Simulation summary

r²SCAN ΔSCF on r²SCAN+rVV10 geometries gives a C atom (in C12H31N4W; bonded to 3 H and N; 0.6 Å above the adsorbate-free surface's top heavy atom; one of 3 alike) of reacted W(NtBu)2(NMe2)2 (turned into C12H31N4W (with H from the slab, on O)) on amorphous Al2O3 surface at a coverage of 7.2 OH per nm² (coverage 0.45 per nm²) (remark: not checked against measurements; one small patch, and a learned potential made the glass; the surface is metastable, as it has a lower form; other products may be lower) a core-level C 1s binding-energy shift (relative to C bonded to 3 H and N in gaseous W(NtBu)2(NMe2)2) of -0.27 eV, an initial-state part of the C 1s shift (relative to C bonded to 3 H and N in gaseous W(NtBu)2(NMe2)2) of 0.54 eV and a final-state (screening) part of the C 1s shift (relative to C bonded to 3 H and N in gaseous W(NtBu)2(NMe2)2) of -0.81 eV. r²SCAN ΔSCF on r²SCAN+rVV10 geometries gives a C atom (in a molecule with no bond to the surface; bonded to 3 H and C) of intact adsorbed acetic acid on amorphous SiO2 surface at a coverage of 4.1 OH per nm² (coverage 0.69 per nm²) (remark: not checked against measurements; one small patch, and a learned potential made the glass; the surface is metastable, as it has a lower form) a C 1s core-level shift with respect to C bound to 3 H and another C in gaseous AcOH of -0.42 eV, an initial-state C 1s CLS vs. C with 3 H and one C as nearest neighbors in AcOH vapor of 0.38 eV and a C 1s final-state shift vs. C with 3 H and one C as nearest neighbors in AcOH vapor of -0.80 eV. RPBE ΔSCF on r²SCAN+rVV10 geometries gives a C atom (bonded to 3 H and C; one of 3 alike) of intact adsorbed GaEt3 on Ru(0001) with one hcp-bound O atom per four top-layer Ru atoms (2×2 periodicity) (coverage 0.99 per nm²) (remark: not checked against measurements; at best metastable, as a reacted form is lower) a C 1s CLS (reference: C bonded to 3 H and C in gas-phase Et3Ga, work function φ of the adsorbate-free surface added) of -1.30 eV.